Al1 B6 Mg2 [Pbam, No. 55] | r2SCAN meta-GGA (remark: metallic, and in good metals electrons carry most of the heat) | bulk over shear modulus: 1.29 | longitudinal sound speed: 11.1 km/s | transverse sound speed: 6.85 km/s | mean sound speed: 7.56 km/s | Debye temperature: 1069 K | minimum lattice thermal conductivity: 3.1 W/(m K)
Ru5 Si2 V1 Y2 [P4/mbm, No. 127] | r2SCAN meta-GGA | colour CIELAB (L*): 79 | colour CIELAB (a*): -2 | colour CIELAB (b*): 1 | colour CIELAB (C*): 2
Ba2 Ca1 Cu1 F14 Mn2 [C2/c, No. 15] | HSE06 hybrid DFT | sizes of the largest moments within atomic spheres (Mn): 3.26 μB | sizes of the largest moments within atomic spheres (Cu): 0.82 μB
Fe5GaAl2 [I4/mmm] | r2SCAN meta-GGA | states at the Fermi level per eV per atom of its element (Fe 3d): 0.85 | states at the Fermi level per eV per atom of its element (Ga 4s): 0.031 | states at the Fermi level per eV per atom of its element (Ga 4p): 0.26 | states at the Fermi level per eV per atom of its element (Al 3p): 0.26